Simulation summary

Compound	Symmetry	System	Method	Remark	Result
one H2 molecule on free-standing monolayer 1H-MoS2 with two neighbouring S vacancies in the upper face	-	-	r²SCAN+rVV10	r2SCAN+rVV10 missed its lab check on the few such cases measured; the molecule can also react with the sheet	physisorption adsorption energy at the upper-surface minimum, negative if favorable -0.060 eV
amorphous InGaO_x (In/Ga = 1/5)	-	O atom (neighbours Ga at 1.88 Å (which has 3 O), Ga at 1.92 Å (5 O), Ga at 1.93 Å (5 O); 2.91 Å from the defect) at an O vacancy with one H 2.8 Å away (charge -1; as H on metal; the missing O was bonded to 3 Ga; the metals nearest to the vacant site are Ga at 1.5 Å, Ga at 1.7 Å, Ga at 2.2 Å, Ga at 3.2 Å and Ga at 3.3 Å)	DFT (r2SCAN)	such values missed their lab check; a learned potential made the glass; metals trap two of the electrons, and in HSE06 such forms are almost never as stable as charge +1	C_Q(¹⁷O) 5.24 MHz; η (EFG) 0.10
amorphous phase of In-Ga-Zn-O with 1:2:1 cation stoichiometry	-	O atom (bonded to 2 Ga and 1 Zn at 1.81 to 2.01 Å), sample 6, generated by quenching, no defect introduced	HSE06 on r²SCAN geometries	such values missed their lab check; a learned potential made the glass	C_Q(¹⁷O) 5.43 MHz
RhCl3(ad) → RhCl2(ad) + Cl(ad) on Al/Rh-terminated RhAl(110) precovered with 11.9 × 10¹⁴ H atoms/cm²	-	1.01 nm² surface supercell	r²SCAN+rVV10//rev-vdW-DF2	the same calculation in rev-vdW-DF2 missed its lab check on clean surfaces' barriers; any barrier to entering the layer is left out	transition-state energy referenced to the vapour-phase reactant -4.20 eV
yttrium aluminum garnet (Y3Al5O12)	-	Cd-for-Al substitution, Wyckoff site 16a, coordination number 6 with O ligands, mean distance 1.92 Å, each chemical potential equal to the energy per atom of the pure element	r²SCAN with HSE06 band edges	not converged with the cell's size; not checked against measurements	formation energy with the Fermi level at midgap 6.39 eV; preferred defect charge q with the electron chemical potential at mid-gap -1 e
the gas-phase dissociation SbCl3(OMe2) → SbCl2(OMe2) + Cl	-	-	B2GP-PLYP-D3(BJ)//ωB97X-D3(BJ)	not checked against measurements	BDE at 0 K 3.38 eV
amorphous InZnO_x (In/Zn = 5/1)	-	Zn atom (bonded to 4 O; 2.57 Å from the defect) at interstitial H (charge -1; as a hydroxyl; nearest metals Zn at 2.5 Å, Zn at 2.6 Å, In at 2.7 Å, In at 2.7 Å and In at 2.8 Å)	DFT (r2SCAN)	not checked against measurements; a learned potential made the glass; it may ionize in a larger cell; metals trap two of the electrons, and in HSE06 such forms are almost never as stable as charge +1; without the cell's charged background, about 0.2 eV higher per unit of positive charge; with the core hole its sign may differ	initial-state Zn 1s core-level shift (CLS) from the mean Zn binding energy in the defect-free film -0.13 eV; initial-state ΔBE(Zn 1s) vs. the same atom without the defect -0.14 eV
amorphous phase of In-Ga-Zn-O with 2:1:1 cation stoichiometry	-	O atom (of those within 4 Å) whose 1s level changes most at an O vacancy (charge 0)	LAK ΔSCF on r²SCAN geometries	not checked against measurements; a learned potential made the glass; some sites may ionize in a larger cell; some sites include a lasting rearrangement of the glass	O 1s core-level shift (CLS) averaged over 33 sites and referenced to the mean O binding energy in the defect-free film -0.06 eV; O 1s core-level binding energy shift relative to the O average in the defect-free film (minimum over 33 sites) -0.75 eV; highest of 33 site-resolved oxygen 1s binding-energy shifts, with the oxygen mean in the defect-free film taken as zero 0.68 eV; site-to-site variation (1σ) in the O 1s core-level shift across 33 sites 0.36 eV; ΔE_B(O 1s) relative to the O average in the defect-free film (mean of the 6 sites coordinated to 2 In, 1 Ga and 1 Zn) 0.17 eV
antipolar orthorhombic (Pbca) ZrO2 with S on 1.56% of the anion sites	-	fully relaxed Zr32O63S supercell	HSE06 on r²SCAN+rVV10 geometries	not checked against measurements	HOMO energy relative to the polar Pca2_1 phase, anion-aligned -0.05 eV; E_CBM − E_CBM(polar Pca21 phase), aligned at the anions -0.14 eV
Pt2Si (diplatinum silicide)	#139	unsupported (112) film with a thickness of 0.81 nm, made, 4-atomic-layer-thick film	RPBE on rescaled r²SCAN geometries	not checked against measurements	E − E_bulk per atom at 0 K 0.288 eV/atom; excess energy per unit nominal surface area at 0 K 1.19 J/m²
AlCpI2 adsorbed on Al/Cu-terminated θ-CuAl2(101)	-	-	rev-vdW-DF2	-	ΔZPE_ads -0.03 eV; net Bader charge of the adsorbate -0.30 e; change in work function due to adsorption of one adsorbate per 1.41 nm² -0.27 eV; largest harmonic frequency of the adsorbed species 3134 cm-1
reaction Co(iPr-dad)2(g) + AlH(CH3)2(g) → CoAl(s) + 14/3 CH3CCH(g) + 4 HCN(g) + 49/6 H2(g)	-	iPr-dad: 1,4-diisopropyl-1,4-diazabutadiene	optB88-vdW//rev-vdW-DF2	this method missed its lab check, putting depositions too far uphill	ΔE_elec of reaction 16.18 eV; ΔG_rxn (200 °C, each gas at 1 bar) 3.63 eV; ΔG_rxn (300 °C, each gas at 1 bar) 1.48 eV; ΔG_rxn (400 °C, each gas at 1 bar) -0.68 eV
ferroelectric orthorhombic hafnium dioxide	-	La–Si defect pair (La_Hf–Si_Hf), charge 0, spin 1/2, about C1 symmetry, nucleus: Hf with 7 O at 2.05 to 2.31 Å, 2.16 Å from the atom with the most spin	DD-PBE0 on HSE06 geometries	a lower, rearranged state exists; the electron may be partly the host's own; the isotropic part lacks core polarization	isotropic hyperfine coupling constant of ¹⁷⁷Hf -3.89 MHz; ¹⁷⁷Hf anisotropic hyperfine parameter b (A∥ = a + 2b) 2.13 MHz
adsorbate-free Cu(111)	-	surface Cu atom (bonded to 9 Cu, and to Ru of the adsorbate; level with the adsorbate-free surface's top heavy atom) beside intact adsorbed RuCpEt(CO)2, adsorbed at an areal density of 1.14/nm²	PBEsol ΔSCF on r²SCAN+rVV10 geometries	its lab check passed, but had no case like this	Cu 2p3/2 BE (vs. E_F, one-point calibration to experiment) 932.64 eV; Cu 2p3/2 CLS relative to the substrate component -0.18 eV
SiH2Cl2* → SiH2Cl* + Cl* step on Co/Si-terminated CoSi(100) carrying 1.3 preadsorbed N,N'-diisopropylacetamidinate (iPr-amd) ligands per nm²	-	1.56 nm² cell, iPr-amd: N,N'-diisopropylacetamidinate	harmonic transition-state theory on r²SCAN+rVV10//rev-vdW-DF2	the same calculation in rev-vdW-DF2 missed its lab check on clean surfaces' barriers; it may split as it lands; the barrier may be too high, as the path starts above the reactants' lowest state; the slab's lower magnetic state isn't used	log10 of the forward rate constant in s⁻¹ at 200 °C 6.9; log10 of the forward rate constant in s⁻¹ at 300 °C 8.0; log10 of the forward rate constant in s⁻¹ at 400 °C 8.7
the reaction H2* + Cl* → HCl* + H* on Si-terminated PtSi(011) (axes b < a < c) precovered with 6.3 Cl per nm²	-	1.58 nm² cell	harmonic transition-state theory on rev-vdW-DF2	this method missed its lab check on clean surfaces' barriers; the surface itself rearranges	log10 k_b (s⁻¹ per site, unit coverages) at 300 °C 5.3
C	Fd-3m	Be on C's site next to S on C's site, charge -1, spin 1/2, about Cs symmetry, nucleus: C with 3 C at 1.51 Å and 1 Be at 1.61 Å, 2.54 Å from the atom with the most spin	r²SCAN on HSE06 geometries	-	Voronoi spin population of the atom 0.024 electrons
α-quartz SiO2	P3221	Ga on Si's site next to interstitial Na, charge +1, spin 1/2, about C1 symmetry, nucleus: Na with 6 O at 2.18 to 2.58 Å, part of the defect, 3.47 Å from the atom with the most spin	PBEsol on HSE06 geometries	HSE06, which gave the structure, may spread the hole too far; the isotropic part lacks core polarization	isotropic part of the sodium-23 hyperfine tensor -0.13 MHz; b(²³Na) [A∥ = a + 2b] 0.30 MHz
amorphous In-Ga-Zn oxide (In:Ga:Zn = 5:1:3)	-	In atom (neighbours O at 2.06, 2.11, 2.20, 2.28 and 2.60 Å; nearest metal In at 3.23 Å; 2.1 Å from the defect) at an O vacancy holding one H (charge 0; as H on metal; the missing O was bonded to 2 In and 2 Zn; nearest metals Zn at 2.0 Å, In at 2.1 Å, In at 2.1 Å, Zn at 3.2 Å and Zn at 3.5 Å)	LAK on r²SCAN geometries	not checked against measurements; a learned potential made the glass; it may ionize in a larger cell; the isotropic part lacks core polarization; this form is never the stable one in HSE06	isotropic hyperfine parameter a for In-115 1054 MHz; principal ¹¹⁵In hyperfine coupling constant of least magnitude 1020 MHz; principal ¹¹⁵In hyperfine coupling constant of intermediate magnitude 1024 MHz; ¹¹⁵In hyperfine interaction along the principal axis of strongest coupling 1119 MHz
RhSi (rhodium monosilicide)	#62	argon trapped by the silicon vacancy, Ar coordination: 6 Rh + 4 Si	r²SCAN+rVV10 on rescaled r²SCAN geometries	not checked against measurements; the small cell strains the interstitial, raising its energy	binding energy E_b between the vacancy and the Ar interstitial (zero-point vibrations omitted, positive if binding is favourable) 4.90 eV; trapping energy of interstitial argon at the vacancy (positive if trapping is favourable, including r2SCAN zero-point energy) 4.90 eV
h-boron nitride	#194	antisite N on the B sublattice, total magnetic moment 0 μB for q = 0 and 1 μB for q = -1	hybrid DFT (HSE06)	a lower electronic state was found; the same atoms are lower as another defect; one vibration describes it poorly; from an extrapolated curve; such values missed their lab check	Huang–Rhys S of the final charge state -1 after a vertical transition at the geometry of charge state 0 56
In substituting for one N atom 2.4 Å below the N-terminated (10-11) surface of TaN in the ε phase	-	-	rev-vdW-DF2	this method missed its lab check on pure metals; metastable, as a structure with a displaced host atom lies over 1 eV lower; reference state: metastable, as a structure with a displaced host atom lies over 1 eV lower	E_seg (vs. equivalent site 4.8 Å deep, negative when this site is preferred) -1.02 eV
the transition state of the gas-phase abstraction Pt(acac)2 + CH3 → Pt(CH3C(O)CHC(CH2)O)(acac) + CH4	-	doublet path; acac: acetylacetonate	ωB97X-D3(BJ)	-	length of the breaking C–H bond 1.29 Å; Mayer bond order of the scissile carbon–hydrogen bond 0.56; interatomic distance R(C-H) of the incipient bond 1.40 Å; Mayer bond order of the forming C-H bond 0.49
otherwise clean GaP(110)	-	reaction C2H5* → H* + C2H4(g) (β-hydride elimination; the group's β H atom goes to a surface P atom that is bonded to its site) at two bonded surface atoms (Ga-C2H5 and bare P), 1.25 nm² cell	RPBE//r²SCAN+rVV10	not checked against measurements	E_a 1.22 eV; reverse activation barrier measured from the adsorbed final state 0.52 eV; energetic span of the reaction path, desorption included (largest rise from any state to a later one) 1.22 eV